{"formula": "NiO", "sg": "P-3m1", "xc": "r2SCAN+U", "calculated energy gap [eV]": 0.9, "expt.": "NiO (phase not stated): band gap = 4.0 eV (charge-transfer gap)"}
{"formula": "CrB-type PtTh", "xc": "r2SCAN with the coupling to phonons", "Sommerfeld constant γ from r2SCAN [mJ/(mol K²)]": 4.02}
{"formula": "tetragonal CuB3P2S2(114) slab", "sg": "P-4m2", "xc": "r²SCAN", "surface energy γ [J/m2]": 1.0}
{"formula": "tetragonal CoSrN", "sg": "P4/mmm", "xc": "HSE06", "calculated min. direct gap [eV]": 0.82}
{"formula": "cubic BiAs3O6", "sg": "P2_13", "case": "temperature: 300", "xc": "Boltzmann equation in r2SCAN", "directionally averaged lattice contribution to the thermal conductivity at 300 K (DFT, r2SCAN) [W m⁻¹ K⁻¹]": 0.38, "κ_lat along the lowest-conductivity axis (T = 300 K, BTE, r²SCAN) [W m⁻¹ K⁻¹]": 0.38, "lattice thermal conductivity anisotropy ratio κ_max/κ_min at 300 K (BTE, r2SCAN)": 1.00, "mean fractional phonon linewidth at T = 300 K from r²SCAN Boltzmann transport calculations [%]": 4.42, "r2SCAN BTE coherent share of κ_lat at 300 K [%]": 61.34}
{"formula": "rhombohedral Sn2Na2Br3Cl3", "sg": "R3", "xc": "r2SCAN+rVV10", "bulk elastic modulus [GPa]": 12}
{"formula": "LiGaSb2", "sg": "Pca21", "case": "(001) surface", "xc": "r2SCAN+rVV10", "remark": "perhaps lowered by a distortion", "surface energy γ [J/m2]": 0.5}
{"formula": "orthorhombic HfAl2O5", "sg": "Cmcm", "xc": "HSE06", "calculated min. direct gap [eV]": 6.82}
{"formula": "rhombohedral Ni3ZnO7", "sg": "R-3", "xc": "r2SCAN+U, from the elastic constants", "polycrystalline longitudinal sound velocity [km/s]": 5.96, "polycrystalline shear wave velocity v_s [km/s]": 3.05, "Debye temperature θ_D calculated from elastic constants [K]": 408}
{"formula": "monoclinic TiCuO3", "sg": "Cc", "xc": "r2SCAN+U", "lowest optical phonon frequency ω_opt(Γ) [cm-1]": 147}
{"formula": "hexagonal WSeS", "sg": "P-6m2", "case": "temperature: 300", "xc": "Boltzmann equation in r2SCAN+rVV10", "mean phonon Γ/ω (r2SCAN+vdW, 300 K) [%]": 0.2, "r2SCAN BTE coherent share of κ_lat at 300 K [%]": 0.00}
{"formula": "orthorhombic SnZnCdHgCs2Sb4", "sg": "C222", "xc": "HSE06", "calculated min. direct gap [eV]": 0.54, "calculated band gap with SOC [eV]": 0.40, "mass density [g/cm3]": 5.30, "energy above the convex hull of competing phases [meV atom⁻¹]": 59}
{"formula": "tetragonal Nb2TaSe", "sg": "P4/nmm", "xc": "GGA-PBEsol", "net magnetization [μ_B/atom]": 0.0}
{"formula": "tetragonal In4CaTe3", "sg": "I4/mcm", "xc": "HSEsol", "calculated energy gap [eV]": 0.0}
{"formula": "hexagonal Nb3TaS8", "sg": "P-6m2", "xc": "r²SCAN", "median-to-maximum ratio of the plasma frequencies along the three principal axes": 1, "solar absorptance of a flat surface [%]": 70, "negative of the ratio of the real to the imaginary part of the permittivity at 1064 nm": 0.00, "R(1064 nm) [%]": 22, "polarised reflectance contrast ΔR at 1064 nm [points]": 11}
{"formula": "orthorhombic FeNi2S3", "sg": "Pmmn", "xc": "r²SCAN", "maximum magnetic moment on an individual atom [μB]": 2.86, "volume magnetization μ_0M [T]": 0.00, "spin polarization ratio at the Fermi energy (absolute value) [%]": 0.00, "energy change from FM to the most stable non-FM ordering [meV per magnetic atom]": -72}
{"formula": "rhombohedral SnMgLi2GeTe4", "sg": "R3m", "xc": "HSEsol", "enthalpy of formation [eV/atom]": -0.6}
{"formula": "cubic PdHfGe", "sg": "F-43m", "xc": "r2SCAN with the gap of HSE06, with independent particles", "extinction coefficient κ of the film at a wavelength of 365 nm": 2.66, "real part of the film's complex refractive index at 365 nm": 4.15}
{"formula": "orthorhombic Al2O3", "sg": "Pna2_1", "xc": "r²SCAN", "largest eigenvalue of κ_lat (r2SCAN, phonon BTE, T = 600 K) [W m⁻¹ K⁻¹]": 5.85}
{"formula": "Cs3KHf2O6", "sg": "P21/m", "xc": "DD-r2SCANH with spin-orbit coupling", "calculated energy gap [eV]": 6.9}
{"formula": "KBa2SrPOTe", "sg": "Imm2", "xc": "r2SCAN+rVV10", "calculated min. direct gap [eV]": 1.70}
{"formula": "monoclinic V2Zr2C3(001) slab", "sg": "C2/m", "xc": "r²SCAN", "surface energy γ [J/m2]": 2.4}
{"formula": "orthorhombic CuNaO2", "sg": "Cmcm", "case": "temperature: 300", "xc": "Boltzmann equation in PET-MAD, on a structure that the potential relaxed and DFT didn't", "average lattice thermal conductivity at 300 K from the Boltzmann transport equation with a machine-learned potential [W m⁻¹ K⁻¹]": 8.82, "κ_ph at 300 K along the most thermally conductive direction, from the BTE using a machine learning potential (MLP) [W m⁻¹ K⁻¹]": 18.33, "lattice thermal conductivity along the least conductive direction at 300 K (BTE, machine-learned potential) [W m⁻¹ K⁻¹]": 3.87, "lattice thermal conductivity anisotropy ratio κ_max/κ_min at 300 K (BTE, machine-learned potential)": 4.74, "average isotopically pure lattice thermal conductivity at 300 K (BTE, machine-learning potential) [W m⁻¹ K⁻¹]": 8.90, "mean ratio of phonon linewidth to phonon frequency at 300 K from the Boltzmann equation with MLIP force constants [%]": 2.40}
{"formula": "hexagonal Bi2La3Te3", "sg": "P6_3/mcm", "xc": "r2SCAN+rVV10", "shear modulus [GPa]": 13, "Young's modulus (Y) [GPa]": 37}